Computed values

an α-In2Se3-type monolayer of In2SeTe2 (Se-In-Te-In-Te from the bottom), the polar form is the one with its fourfold metal below, lowest form kept from a search in a 1×2 cell, on the polar form's lattice, space group P1
functional: r2SCAN+rVV10
remark: not checked against measurements; rough, as the gap is nearly or fully closed; only roughly relaxed, and may have returned to the polar or another known form
total-energy difference E − E(polar): 1.00 meV per 5-atom cell
absolute electrostatic potential step across it: 0.23 V
height difference h between the uppermost and lowermost atomic planes: 7.02 Å